Formula; Case; Functional; Remark; Result
2H-MoSe2 (P63/mmc) with Ta on 4.17% of the Mo sites (6.7×10²⁰ cm⁻³); bulk layered crystal, periodic array of neutral dopants, at the undoped r2SCAN+rVV10 lattice, no spin-orbit coupling; LAK on r²SCAN+rVV10 geometries; not checked against measurements; "energy of the conduction valley at 0.25 of the way from K to H relative to the band edge (undoped host) 0.172 eV; change on doping in the energy of the conduction valley at 0.25 of the way from K to H relative to the band edge 0.012 eV; depth of the valence valley at K below the valence band edge (undoped host) 0.315 eV; change on doping in the depth of the valence valley at K below the valence band edge -0.066 eV"
hexagonal 2H-WS2 (P63/mmc) with S sites 2.08% occupied by Cl (7.7×10²⁰ dopants/cm³); layered crystal in bulk form, neutral dopant superlattice, r2SCAN+rVV10 cell parameters of the undoped host, SOC excluded; TASK on r²SCAN+rVV10 geometries; "not checked against measurements; its carriers are neither clearly free nor bound"; energy of the conduction valley at 0.25 of the way from K to H relative to the band edge (undoped host) 0.022 eV
hexagonal 2H-WS2 (P63/mmc) with W sites 4.17% occupied by V (7.7×10²⁰ dopants/cm³); layered crystal in bulk form, neutral dopant superlattice, r2SCAN+rVV10 cell parameters of the undoped host, SOC excluded; LAK on r²SCAN+rVV10 geometries; not checked against measurements; "energy of the conduction valley at 0.25 of the way from K to H relative to the band edge (undoped host) 0.163 eV; change on doping in the energy of the conduction valley at 0.25 of the way from K to H relative to the band edge -0.034 eV"
hexagonal 2H-WS2 (P63/mmc) with W sites 3.12% occupied by Nb (5.7×10²⁰ dopants/cm³); layered crystal in bulk form, neutral dopant superlattice, r2SCAN+rVV10 cell parameters of the undoped host, SOC excluded; r²SCAN on r²SCAN+rVV10 geometries; not checked against measurements; "energy of the conduction valley at 0.25 of the way from K to H relative to the band edge (undoped host) 0.168 eV; change on doping in the energy of the conduction valley at 0.25 of the way from K to H relative to the band edge 0.014 eV"
hexagonal 2H-WS2 (P63/mmc) with W sites 2% occupied by Nb (3.7×10²⁰ dopants/cm³); layered crystal in bulk form, neutral dopant superlattice, r2SCAN+rVV10 cell parameters of the undoped host, SOC excluded; r²SCAN on r²SCAN+rVV10 geometries; not checked against measurements; "energy of the conduction valley at 0.25 of the way from K to H relative to the band edge (undoped host) 0.169 eV; change on doping in the energy of the conduction valley at 0.25 of the way from K to H relative to the band edge 0.008 eV"
hexagonal 2H-MoSe2 (P63/mmc) with Mo sites 2% occupied by Nb (3.2×10²⁰ dopants/cm³); layered crystal in bulk form, neutral dopant superlattice, r2SCAN+rVV10 cell parameters of the undoped host, SOC excluded; r²SCAN on r²SCAN+rVV10 geometries; not checked against measurements; "energy of the conduction valley at 0.25 of the way from K to H relative to the band edge (undoped host) 0.179 eV; change on doping in the energy of the conduction valley at 0.25 of the way from K to H relative to the band edge 0.004 eV; depth of the valence valley at K below the valence band edge (undoped host) 0.323 eV; change on doping in the depth of the valence valley at K below the valence band edge -0.035 eV"
2H-WS2 (P63/mmc) with Cl on 1.56% of the S sites (5.7×10²⁰ cm⁻³); bulk layered crystal, periodic array of neutral dopants, at the undoped r2SCAN+rVV10 lattice, no spin-orbit coupling; TASK on r²SCAN+rVV10 geometries; "not checked against measurements; its carriers are neither clearly free nor bound"; energy of the conduction valley at 0.25 of the way from K to H relative to the band edge (undoped host) 0.022 eV
hexagonal 2H-WS2 (P63/mmc) with S sites 1.56% occupied by P (5.7×10²⁰ dopants/cm³); layered crystal in bulk form, neutral dopant superlattice, r2SCAN+rVV10 cell parameters of the undoped host, SOC excluded; LAK on r²SCAN+rVV10 geometries; not checked against measurements; "energy of the conduction valley at 0.25 of the way from K to H relative to the band edge (undoped host) 0.163 eV; change on doping in the energy of the conduction valley at 0.25 of the way from K to H relative to the band edge 0.001 eV"
hexagonal 2H-WSe2 (P63/mmc) with Se sites 1% occupied by As (3.2×10²⁰ dopants/cm³); layered crystal in bulk form, neutral dopant superlattice, r2SCAN+rVV10 cell parameters of the undoped host, SOC excluded; r²SCAN on r²SCAN+rVV10 geometries; not checked against measurements; "energy of the conduction valley at 0.25 of the way from K to H relative to the band edge (undoped host) 0.255 eV; change on doping in the energy of the conduction valley at 0.25 of the way from K to H relative to the band edge -0.002 eV; depth of the valence valley at K below the valence band edge (undoped host) 0.225 eV; change on doping in the depth of the valence valley at K below the valence band edge -0.014 eV"
hexagonal 2H-MoSe2 (P63/mmc) with Se sites 2.08% occupied by Cl (6.7×10²⁰ dopants/cm³); layered crystal in bulk form, neutral dopant superlattice, r2SCAN+rVV10 cell parameters of the undoped host, SOC excluded; r²SCAN on r²SCAN+rVV10 geometries; not checked against measurements; "energy of the conduction valley at 0.25 of the way from K to H relative to the band edge (undoped host) 0.179 eV; change on doping in the energy of the conduction valley at 0.25 of the way from K to H relative to the band edge 0.050 eV; depth of the valence valley at K below the valence band edge (undoped host) 0.323 eV; change on doping in the depth of the valence valley at K below the valence band edge -0.003 eV"
hexagonal 2H-MoSe2 (P63/mmc) with Mo sites 4.17% occupied by Nb (6.7×10²⁰ dopants/cm³); layered crystal in bulk form, neutral dopant superlattice, r2SCAN+rVV10 cell parameters of the undoped host, SOC excluded; TASK on r²SCAN+rVV10 geometries; not checked against measurements; "energy of the conduction valley at 0.25 of the way from K to H relative to the band edge (undoped host) 0.032 eV; change on doping in the energy of the conduction valley at 0.25 of the way from K to H relative to the band edge 0.019 eV; depth of the valence valley at K below the valence band edge (undoped host) 0.330 eV; change on doping in the depth of the valence valley at K below the valence band edge -0.064 eV"
2H-WSe2 (P63/mmc) with P on 1.56% of the Se sites (5.0×10²⁰ cm⁻³); bulk layered crystal, periodic array of neutral dopants, at the undoped r2SCAN+rVV10 lattice, no spin-orbit coupling; LAK on r²SCAN+rVV10 geometries; not checked against measurements; "energy of the conduction valley at 0.25 of the way from K to H relative to the band edge (undoped host) 0.263 eV; change on doping in the energy of the conduction valley at 0.25 of the way from K to H relative to the band edge -0.015 eV; depth of the valence valley at K below the valence band edge (undoped host) 0.223 eV; change on doping in the depth of the valence valley at K below the valence band edge 0.030 eV"
hexagonal 2H-WS2 (P63/mmc) with S sites 2.08% occupied by N (7.7×10²⁰ dopants/cm³); layered crystal in bulk form, neutral dopant superlattice, r2SCAN+rVV10 cell parameters of the undoped host, SOC excluded; HSE06 on r²SCAN+rVV10 geometries; "not checked against measurements; its carriers are neither clearly free nor bound"; "energy of the conduction valley at 0.25 of the way from K to H relative to the band edge (undoped host) 0.123 eV; change on doping in the energy of the conduction valley at 0.25 of the way from K to H relative to the band edge -0.101 eV"
hexagonal 2H-MoSe2 (P63/mmc) with Se sites 2.08% occupied by P (6.7×10²⁰ dopants/cm³); layered crystal in bulk form, neutral dopant superlattice, r2SCAN+rVV10 cell parameters of the undoped host, SOC excluded; LAK on r²SCAN+rVV10 geometries; not checked against measurements; "energy of the conduction valley at 0.25 of the way from K to H relative to the band edge (undoped host) 0.172 eV; change on doping in the energy of the conduction valley at 0.25 of the way from K to H relative to the band edge -0.021 eV; depth of the valence valley at K below the valence band edge (undoped host) 0.315 eV; change on doping in the depth of the valence valley at K below the valence band edge 0.060 eV"